DFT results

Compound	Space group	Case	Method	Result	experiment
orthorhombic AgCs3F4	Immm	-	r2SCAN meta-GGA	unit-cell edge length a 4.047 Å; unit-cell parameter b 6.904 Å; length of lattice vector c 13.88 Å; ρ 4.986 g/cm3; mean nearest-neighbor separation 2.581 Å; average bond length from Cs to its 6 closest atoms 3.016 Å	-
moganite (O2Si)	C2/c	-	r2SCAN meta-GGA	unit-cell edge length a 13.79 Å; unit-cell parameter b 4.867 Å; length of lattice vector c 8.713 Å; ρ 2.629 g/cm3; mean nearest-neighbor separation 1.612 Å; β (conventional cell) 128.9 degrees	O2Si (hexagonal): density = 2650 kg/m³ (298 K)
trigonal BaO6Ta2	P-31m	+3% biaxial strain in the (11-20) plane	r2SCAN meta-GGA	unit-cell edge length a 5.441 Å; length of lattice vector c 5.853 Å; ρ 6.777 g/cm3; mean nearest-neighbor separation 2.072 Å; d_min(Ta–first shell) 1.977 Å; longest Ta bond length in the first coordination shell 2.003 Å	unstrained BaO6Ta2 (hexagonal, P6/mmm): density = 7.65 g/cm³ (experimental density)
orthorhombic Cr3Ir2PtZr6	Cmmm	-	r2SCAN meta-GGA	unit-cell edge length a 4.658 Å; unit-cell parameter b 13.97 Å; length of lattice vector c 6.532 Å; ρ 10.02 g/cm3; mean nearest-neighbor separation 2.829 Å	-